crystal; space group; system; functional; remark; result
diffusion of the interstitial N along the coincidence interface of Al-terminated θ-CuAl2(001) with Ta-terminated WC-type TaN(0001); -; matched at 3:15 surface cells, rotated by 15°, TaN strained by 0.1% and -3.7%; RPBE; "the same calculation in r2SCAN missed its lab check; an idealized interface; some host atoms leave their sites in the lowest form"; energy of the defect at the boundary minus that of the same defect in bulk CuAl2 -0.48 eV
beta-Si3N4; P63/m; Bi on Si's site, charge -1, Bi relaxed off the site, like an interstitial beside a vacancy; PBEsol (partly with r2SCAN force constants) + T-matrix; "not checked against measurements; the defect's scattering is probably a little low; a charged defect's resonance can depend on the cell's size; this method makes the pure crystal's conductivity far too high"; f_res,min from the phonon scattering phase shifts, sharp or broad resonance 2.3 THz
bare InP(110); -; "surface In atom (bonded to 3 P, and to N of the adsorbate; 0.3 Å below the adsorbate-free surface's top heavy atom) beside intact adsorbed HfCp(NMe2)3, coverage 0.68 per nm²"; r2SCAN+rVV10; -; "length of the shortest indium–phosphorus bond 2.53 Å; length of the longest indium–phosphorus bond 2.60 Å; In–N(ads) bond length 2.30 Å"
a-SiO2 on a-InGaZnO4; -; "O vacancy with added S (charge +6; 2.8 Å into the amorphous InGaZnO4 from the interface; nearest its centre are S at 0.0 Å, O at 1.5 Å and O at 1.5 Å) in a stack"; PBEsol on HSE06 geometries; "atoms' shifts narrowly missed their lab check; one small model of the interface; includes a wider rearrangement of the stack; an unsure alignment; atoms move off their sites; the passivant doesn't stay bonded at the defect"; "initial-state O 1s XPS shift produced by the defect at a single atomic site 3.9 Å from its center 0.02 eV; initial-state In 3d XPS shift produced by the defect at a single atomic site 3.9 Å from its center 0.78 eV; initial-state O 1s XPS shift produced by the defect at a single atomic site 4.0 Å from its center 0.45 eV; initial-state O 1s XPS shift produced by the defect at a single atomic site 4.1 Å from its center 0.48 eV"